{"compound": "Al self-adatom on Al(111) with 25 at.% Ge in the outermost layer", "method": "r2SCAN+rVV10", "remark": "the added element's arrangement is assumed", "nearest-neighbor Al distance at the saddle point of the minimum-barrier hop [angstrom]": 2.60, "transition-state height above the clean surface's topmost atom, for the lowest-barrier hop [angstrom]": 1.92, "magnitude of the adatom's Hirshfeld spin moment at the transition state of the lowest-barrier hop [μ_B]": 0.00}